Computed values

When gaseous NbCl4(OiPr) (name: tetrachloro(isopropoxo)niobium) is calculated with binary-encounter-Bethe (BEB) theory on G0W0 levels//ωB97X-D3(BJ) (remark: not checked against measurements), the electron-impact ionization rate coefficient (Maxwellian electrons, kT = 2 eV) is 4.9e-16 m³/s, the electron-impact ionization rate coefficient (Maxwellian electrons, kT = 3 eV) is 4.8e-15 m³/s, the electron-impact ionization rate coefficient (Maxwellian electrons, kT = 5 eV) is 3.5e-14 m³/s and the electron-impact ionization rate coefficient (Maxwellian electrons, kT = 10 eV) is 1.9e-13 m³/s.
We ran binary-encounter-Bethe (BEB) theory on G0W0 levels//ωB97X-D3(BJ) on gaseous SiHMe(OEt) (name: ethoxohydrido(methyl)silicon) (remark: not checked against measurements) and found that its electron-impact ionization rate coefficient (Maxwellian electrons, kT = 2 eV) is 4.7e-16 m³/s, its electron-impact ionization rate coefficient (Maxwellian electrons, kT = 3 eV) is 3.3e-15 m³/s, its electron-impact ionization rate coefficient (Maxwellian electrons, kT = 5 eV) is 2e-14 m³/s and its electron-impact ionization rate coefficient (Maxwellian electrons, kT = 10 eV) is 1e-13 m³/s.
When gaseous SiMe(CF3) (name: methyl(trifluoromethyl)silicon) is calculated with binary-encounter-Bethe (BEB) theory on G0W0 levels//ωB97X-D3(BJ) (remark: not checked against measurements), the electron-impact ionization rate coefficient (Maxwellian electrons, kT = 2 eV) is 2.3e-16 m³/s, the electron-impact ionization rate coefficient (Maxwellian electrons, kT = 3 eV) is 1.8e-15 m³/s, the electron-impact ionization rate coefficient (Maxwellian electrons, kT = 5 eV) is 1.2e-14 m³/s and the electron-impact ionization rate coefficient (Maxwellian electrons, kT = 10 eV) is 6.6e-14 m³/s.
When gaseous TeHI (name: hydridoiodotellurium) is calculated with binary-encounter-Bethe (BEB) theory on G0W0 levels//ωB97X-D3(BJ) (remark: not checked against measurements), the electron-impact ionization rate coefficient (Maxwellian electrons, kT = 2 eV) is 9e-16 m³/s, the electron-impact ionization rate coefficient (Maxwellian electrons, kT = 3 eV) is 5.6e-15 m³/s, the electron-impact ionization rate coefficient (Maxwellian electrons, kT = 5 eV) is 2.8e-14 m³/s and the electron-impact ionization rate coefficient (Maxwellian electrons, kT = 10 eV) is 1.1e-13 m³/s.
When gaseous Hf(vinyl)Cl3 (name: trichloro(vinyl)hafnium) is calculated with binary-encounter-Bethe (BEB) theory on G0W0 levels//ωB97X-D3(BJ) (remark: not checked against measurements), the electron-impact ionization rate coefficient (Maxwellian electrons, kT = 2 eV) is 3.6e-16 m³/s, the electron-impact ionization rate coefficient (Maxwellian electrons, kT = 3 eV) is 3.5e-15 m³/s, the electron-impact ionization rate coefficient (Maxwellian electrons, kT = 5 eV) is 2.6e-14 m³/s and the electron-impact ionization rate coefficient (Maxwellian electrons, kT = 10 eV) is 1.4e-13 m³/s.
We ran binary-encounter-Bethe (BEB) theory on G0W0 levels//ωB97X-D3(BJ) on gaseous SnH(NMe2)2 (name: bis(dimethylamido)hydridotin) (remark: not checked against measurements) and found that its electron-impact ionization rate coefficient (Maxwellian electrons, kT = 2 eV) is 1.2e-15 m³/s, its electron-impact ionization rate coefficient (Maxwellian electrons, kT = 3 eV) is 7.1e-15 m³/s, its electron-impact ionization rate coefficient (Maxwellian electrons, kT = 5 eV) is 3.8e-14 m³/s and its electron-impact ionization rate coefficient (Maxwellian electrons, kT = 10 eV) is 1.7e-13 m³/s.
We ran binary-encounter-Bethe (BEB) theory on G0W0 levels//ωB97X-D3(BJ) on gaseous RuH(PF3)4 (name: hydridotetrakis(trifluorophosphine)ruthenium) (remark: not checked against measurements) and found that its electron-impact ionization rate coefficient (Maxwellian electrons, kT = 2 eV) is 4.2e-16 m³/s, its electron-impact ionization rate coefficient (Maxwellian electrons, kT = 3 eV) is 3.3e-15 m³/s, its electron-impact ionization rate coefficient (Maxwellian electrons, kT = 5 eV) is 2.4e-14 m³/s and its electron-impact ionization rate coefficient (Maxwellian electrons, kT = 10 eV) is 1.5e-13 m³/s.
We ran binary-encounter-Bethe (BEB) theory on G0W0 levels//ωB97X-D3(BJ) on gaseous Sc(SH)2 (name: bis(sulfanyl)scandium) (remark: not checked against measurements) and found that its electron-impact ionization rate coefficient (Maxwellian electrons, kT = 2 eV) is 9.6e-16 m³/s, its electron-impact ionization rate coefficient (Maxwellian electrons, kT = 3 eV) is 5.9e-15 m³/s, its electron-impact ionization rate coefficient (Maxwellian electrons, kT = 5 eV) is 3e-14 m³/s and its electron-impact ionization rate coefficient (Maxwellian electrons, kT = 10 eV) is 1.2e-13 m³/s.
When gaseous GaMe2(AsH3) (name: (arsine)dimethylgallium) is calculated with binary-encounter-Bethe (BEB) theory on G0W0 levels//ωB97X-D3(BJ) (remark: not checked against measurements), the electron-impact ionization rate coefficient (Maxwellian electrons, kT = 2 eV) is 1.3e-15 m³/s, the electron-impact ionization rate coefficient (Maxwellian electrons, kT = 3 eV) is 6.5e-15 m³/s, the electron-impact ionization rate coefficient (Maxwellian electrons, kT = 5 eV) is 3.1e-14 m³/s and the electron-impact ionization rate coefficient (Maxwellian electrons, kT = 10 eV) is 1.3e-13 m³/s.
When gaseous GeF2Cl2 (name: dichlorodifluorogermane) is calculated with binary-encounter-Bethe (BEB) theory on G0W0 levels//ωB97X-D3(BJ) (remark: not checked against measurements), the electron-impact ionization rate coefficient (Maxwellian electrons, kT = 2 eV) is 7.7e-17 m³/s, the electron-impact ionization rate coefficient (Maxwellian electrons, kT = 3 eV) is 1e-15 m³/s, the electron-impact ionization rate coefficient (Maxwellian electrons, kT = 5 eV) is 9.2e-15 m³/s and the electron-impact ionization rate coefficient (Maxwellian electrons, kT = 10 eV) is 6e-14 m³/s.
We ran binary-encounter-Bethe (BEB) theory on G0W0 levels//ωB97X-D3(BJ) on gaseous SiMe2I (name: iododimethylsilicon) (remark: not checked against measurements) and found that its electron-impact ionization rate coefficient (Maxwellian electrons, kT = 2 eV) is 8.4e-16 m³/s, its electron-impact ionization rate coefficient (Maxwellian electrons, kT = 3 eV) is 5.5e-15 m³/s, its electron-impact ionization rate coefficient (Maxwellian electrons, kT = 5 eV) is 3e-14 m³/s and its electron-impact ionization rate coefficient (Maxwellian electrons, kT = 10 eV) is 1.3e-13 m³/s.
We ran binary-encounter-Bethe (BEB) theory on G0W0 levels//ωB97X-D3(BJ) on gaseous InBrI (name: bromoiodoindium) (remark: not checked against measurements) and found that its electron-impact ionization rate coefficient (Maxwellian electrons, kT = 2 eV) is 7.9e-16 m³/s, its electron-impact ionization rate coefficient (Maxwellian electrons, kT = 3 eV) is 5.5e-15 m³/s, its electron-impact ionization rate coefficient (Maxwellian electrons, kT = 5 eV) is 3e-14 m³/s and its electron-impact ionization rate coefficient (Maxwellian electrons, kT = 10 eV) is 1.3e-13 m³/s.
When gaseous B(iPr)Cl2 (name: dichloro(isopropyl)borane) is calculated with binary-encounter-Bethe (BEB) theory on G0W0 levels//ωB97X-D3(BJ) (remark: not checked against measurements), the electron-impact ionization rate coefficient (Maxwellian electrons, kT = 2 eV) is 2.5e-16 m³/s, the electron-impact ionization rate coefficient (Maxwellian electrons, kT = 3 eV) is 2.6e-15 m³/s, the electron-impact ionization rate coefficient (Maxwellian electrons, kT = 5 eV) is 2e-14 m³/s and the electron-impact ionization rate coefficient (Maxwellian electrons, kT = 10 eV) is 1.1e-13 m³/s.
When gaseous CH2FCH2 (name: 2-fluoroethyl radical) is calculated with binary-encounter-Bethe (BEB) theory on G0W0 levels//ωB97X-D3(BJ) (remark: not checked against measurements), the electron-impact ionization rate coefficient (Maxwellian electrons, kT = 2 eV) is 1.1e-16 m³/s, the electron-impact ionization rate coefficient (Maxwellian electrons, kT = 3 eV) is 9.1e-16 m³/s, the electron-impact ionization rate coefficient (Maxwellian electrons, kT = 5 eV) is 6.4e-15 m³/s and the electron-impact ionization rate coefficient (Maxwellian electrons, kT = 10 eV) is 3.7e-14 m³/s.
When gaseous RhCp(C4H6) (name: (butadiene)(cyclopentadienyl)rhodium) is calculated with binary-encounter-Bethe (BEB) theory on G0W0 levels//ωB97X-D3(BJ) (remark: not checked against measurements), the electron-impact ionization rate coefficient (Maxwellian electrons, kT = 2 eV) is 1.8e-15 m³/s, the electron-impact ionization rate coefficient (Maxwellian electrons, kT = 3 eV) is 1.1e-14 m³/s, the electron-impact ionization rate coefficient (Maxwellian electrons, kT = 5 eV) is 5.4e-14 m³/s and the electron-impact ionization rate coefficient (Maxwellian electrons, kT = 10 eV) is 2.4e-13 m³/s.
We ran binary-encounter-Bethe (BEB) theory on G0W0 levels//ωB97X-D3(BJ) on gaseous VO(OiPr)3 (name: triisopropoxooxovanadium) (remark: not checked against measurements) and found that its electron-impact ionization rate coefficient (Maxwellian electrons, kT = 2 eV) is 5.8e-16 m³/s, its electron-impact ionization rate coefficient (Maxwellian electrons, kT = 3 eV) is 5.5e-15 m³/s, its electron-impact ionization rate coefficient (Maxwellian electrons, kT = 5 eV) is 4.1e-14 m³/s and its electron-impact ionization rate coefficient (Maxwellian electrons, kT = 10 eV) is 2.3e-13 m³/s.
We ran binary-encounter-Bethe (BEB) theory on G0W0 levels//ωB97X-D3(BJ) on gaseous Pt(OAc) (name: (acetato)platinum) (remark: not checked against measurements) and found that its electron-impact ionization rate coefficient (Maxwellian electrons, kT = 2 eV) is 6.9e-16 m³/s, its electron-impact ionization rate coefficient (Maxwellian electrons, kT = 3 eV) is 4.7e-15 m³/s, its electron-impact ionization rate coefficient (Maxwellian electrons, kT = 5 eV) is 2.6e-14 m³/s and its electron-impact ionization rate coefficient (Maxwellian electrons, kT = 10 eV) is 1.2e-13 m³/s.
We ran binary-encounter-Bethe (BEB) theory on G0W0 levels//ωB97X-D3(BJ) on gaseous Zn(NHMe) (name: (methylamido)zinc) (remark: not checked against measurements) and found that its electron-impact ionization rate coefficient (Maxwellian electrons, kT = 2 eV) is 5.8e-16 m³/s, its electron-impact ionization rate coefficient (Maxwellian electrons, kT = 3 eV) is 3.3e-15 m³/s, its electron-impact ionization rate coefficient (Maxwellian electrons, kT = 5 eV) is 1.6e-14 m³/s and its electron-impact ionization rate coefficient (Maxwellian electrons, kT = 10 eV) is 7e-14 m³/s.
We ran binary-encounter-Bethe (BEB) theory on G0W0 levels//ωB97X-D3(BJ) on gaseous SiMe3(NCO) (name: (isocyanato)trimethylsilane) (remark: not checked against measurements) and found that its electron-impact ionization rate coefficient (Maxwellian electrons, kT = 2 eV) is 2.4e-16 m³/s, its electron-impact ionization rate coefficient (Maxwellian electrons, kT = 3 eV) is 2.4e-15 m³/s, its electron-impact ionization rate coefficient (Maxwellian electrons, kT = 5 eV) is 1.9e-14 m³/s and its electron-impact ionization rate coefficient (Maxwellian electrons, kT = 10 eV) is 1.1e-13 m³/s.
We ran binary-encounter-Bethe (BEB) theory on G0W0 levels//ωB97X-D3(BJ) on gaseous TiF4(PMe3) (name: tetrafluoro(trimethylphosphine)titanium) (remark: not checked against measurements) and found that its electron-impact ionization rate coefficient (Maxwellian electrons, kT = 2 eV) is 2.1e-16 m³/s, its electron-impact ionization rate coefficient (Maxwellian electrons, kT = 3 eV) is 2.2e-15 m³/s, its electron-impact ionization rate coefficient (Maxwellian electrons, kT = 5 eV) is 1.8e-14 m³/s and its electron-impact ionization rate coefficient (Maxwellian electrons, kT = 10 eV) is 1.1e-13 m³/s.
We ran binary-encounter-Bethe (BEB) theory on G0W0 levels//ωB97X-D3(BJ) on gaseous InH2F (name: fluorodihydridoindium) (remark: not checked against measurements) and found that its electron-impact ionization rate coefficient (Maxwellian electrons, kT = 2 eV) is 7.5e-17 m³/s, its electron-impact ionization rate coefficient (Maxwellian electrons, kT = 3 eV) is 7.8e-16 m³/s, its electron-impact ionization rate coefficient (Maxwellian electrons, kT = 5 eV) is 6e-15 m³/s and its electron-impact ionization rate coefficient (Maxwellian electrons, kT = 10 eV) is 3.5e-14 m³/s.
We ran binary-encounter-Bethe (BEB) theory on Hartree-Fock orbitals with an ωB97M-V threshold on gaseous CrH2 (name: chromium dihydride) (remark: not checked against measurements; its ionization threshold is unsure) and found that its electron-impact ionization rate coefficient (Maxwellian electrons, kT = 2 eV) is 3.1e-16 m³/s and its electron-impact ionization rate coefficient (Maxwellian electrons, kT = 3 eV) is 2.1e-15 m³/s.
When gaseous Mg(EtCp)(NH2) (name: amido(ethylcyclopentadienyl)magnesium) is calculated with binary-encounter-Bethe (BEB) theory on Hartree-Fock orbitals with an ωB97M-V threshold (remark: not checked against measurements), the electron-impact ionization rate coefficient (Maxwellian electrons, kT = 2 eV) is 9.4e-16 m³/s, the electron-impact ionization rate coefficient (Maxwellian electrons, kT = 3 eV) is 5.9e-15 m³/s, the electron-impact ionization rate coefficient (Maxwellian electrons, kT = 5 eV) is 3.2e-14 m³/s and the electron-impact ionization rate coefficient (Maxwellian electrons, kT = 10 eV) is 1.5e-13 m³/s.
When gaseous Ti(OH) (name: hydroxotitanium) is calculated with binary-encounter-Bethe (BEB) theory on G0W0 levels//ωB97X-D3(BJ) (remark: not checked against measurements; a ground state's spin is unsure), the electron-impact ionization rate coefficient (Maxwellian electrons, kT = 2 eV) is 1.3e-15 m³/s, the electron-impact ionization rate coefficient (Maxwellian electrons, kT = 3 eV) is 5.7e-15 m³/s, the electron-impact ionization rate coefficient (Maxwellian electrons, kT = 5 eV) is 2.2e-14 m³/s and the electron-impact ionization rate coefficient (Maxwellian electrons, kT = 10 eV) is 7.3e-14 m³/s.
We ran binary-encounter-Bethe (BEB) theory on G0W0 levels//ωB97X-D3(BJ) on gaseous BCl2(OH2) (name: aquadichloroboron) (remark: not checked against measurements) and found that its electron-impact ionization rate coefficient (Maxwellian electrons, kT = 2 eV) is 5e-16 m³/s, its electron-impact ionization rate coefficient (Maxwellian electrons, kT = 3 eV) is 3.2e-15 m³/s, its electron-impact ionization rate coefficient (Maxwellian electrons, kT = 5 eV) is 1.8e-14 m³/s and its electron-impact ionization rate coefficient (Maxwellian electrons, kT = 10 eV) is 8.7e-14 m³/s.
We ran binary-encounter-Bethe (BEB) theory on G0W0 levels//ωB97X-D3(BJ) on gaseous Nb(NtBu)F (name: (tert-butylimido)fluoroniobium) (remark: not checked against measurements) and found that its electron-impact ionization rate coefficient (Maxwellian electrons, kT = 2 eV) is 1.1e-15 m³/s, its electron-impact ionization rate coefficient (Maxwellian electrons, kT = 3 eV) is 6.4e-15 m³/s, its electron-impact ionization rate coefficient (Maxwellian electrons, kT = 5 eV) is 3.4e-14 m³/s and its electron-impact ionization rate coefficient (Maxwellian electrons, kT = 10 eV) is 1.6e-13 m³/s.
We ran binary-encounter-Bethe (BEB) theory on G0W0 levels//ωB97X-D3(BJ) on gaseous Ga(NMe2)2 (name: bis(dimethylamido)gallium) (remark: not checked against measurements) and found that its electron-impact ionization rate coefficient (Maxwellian electrons, kT = 2 eV) is 1e-15 m³/s, its electron-impact ionization rate coefficient (Maxwellian electrons, kT = 3 eV) is 6.2e-15 m³/s, its electron-impact ionization rate coefficient (Maxwellian electrons, kT = 5 eV) is 3.3e-14 m³/s and its electron-impact ionization rate coefficient (Maxwellian electrons, kT = 10 eV) is 1.5e-13 m³/s.
We ran binary-encounter-Bethe (BEB) theory on Hartree-Fock orbitals with an ωB97M-V threshold on gaseous FeI2(CO)3 (name: tricarbonyldiiodoiron) (remark: not checked against measurements; a ground state's spin is unsure) and found that its electron-impact ionization rate coefficient (Maxwellian electrons, kT = 2 eV) is 8.8e-16 m³/s, its electron-impact ionization rate coefficient (Maxwellian electrons, kT = 3 eV) is 6.2e-15 m³/s and its electron-impact ionization rate coefficient (Maxwellian electrons, kT = 5 eV) is 3.4e-14 m³/s.
We ran binary-encounter-Bethe (BEB) theory on G0W0 levels//ωB97X-D3(BJ) on gaseous CuF(vtms) (name: fluoro(vinyltrimethylsilane)copper) (remark: not checked against measurements) and found that its electron-impact ionization rate coefficient (Maxwellian electrons, kT = 2 eV) is 3.4e-16 m³/s, its electron-impact ionization rate coefficient (Maxwellian electrons, kT = 3 eV) is 3.2e-15 m³/s, its electron-impact ionization rate coefficient (Maxwellian electrons, kT = 5 eV) is 2.3e-14 m³/s and its electron-impact ionization rate coefficient (Maxwellian electrons, kT = 10 eV) is 1.3e-13 m³/s.
We ran binary-encounter-Bethe (BEB) theory on Hartree-Fock orbitals with an ωB97M-V threshold on gaseous Ru(EtCp)Et(CO) (name: carbonyl(ethyl)(ethylcyclopentadienyl)ruthenium) (remark: not checked against measurements) and found that its electron-impact ionization rate coefficient (Maxwellian electrons, kT = 2 eV) is 1.3e-15 m³/s.
We ran binary-encounter-Bethe (BEB) theory on G0W0 levels//ωB97X-D3(BJ) on gaseous GaBr3 (name: gallium tribromide) (remark: not checked against measurements) and found that its electron-impact ionization rate coefficient (Maxwellian electrons, kT = 2 eV) is 4e-16 m³/s, its electron-impact ionization rate coefficient (Maxwellian electrons, kT = 3 eV) is 3.6e-15 m³/s, its electron-impact ionization rate coefficient (Maxwellian electrons, kT = 5 eV) is 2.4e-14 m³/s and its electron-impact ionization rate coefficient (Maxwellian electrons, kT = 10 eV) is 1.2e-13 m³/s.
When gaseous GaFCl2 (name: dichlorofluorogallium) is calculated with binary-encounter-Bethe (BEB) theory on G0W0 levels//ωB97X-D3(BJ) (remark: not checked against measurements), the electron-impact ionization rate coefficient (Maxwellian electrons, kT = 2 eV) is 1e-16 m³/s, the electron-impact ionization rate coefficient (Maxwellian electrons, kT = 3 eV) is 1.2e-15 m³/s, the electron-impact ionization rate coefficient (Maxwellian electrons, kT = 5 eV) is 9.9e-15 m³/s and the electron-impact ionization rate coefficient (Maxwellian electrons, kT = 10 eV) is 5.9e-14 m³/s.